{"compound": "am-SiO2 with 4.1 F per nm² of surface", "system": "ligand transfer F* + BBr3 → Br* + BFBr2, which hands Br to a top Si atom (originally bonded to 3 O and 1 F), 1.45 nm² cell", "method": "ωB97M-V//r2SCAN+rVV10 with a CCSD(T) cluster correction", "remark": "r2SCAN+rVV10 missed its lab check on barriers; one patch of a glass that a learned potential made; the surface is metastable, as it has a lower form", "ΔE‡ relative to the adsorbed state [eV]": 1.76, "ΔE_TS (relative to the separated reactants) [eV]": 1.22, "reverse activation barrier relative to the adsorbed products [eV]": 1.61, "E_a,overall (largest rise from any state to a later one, incl. desorption) [eV]": 1.76}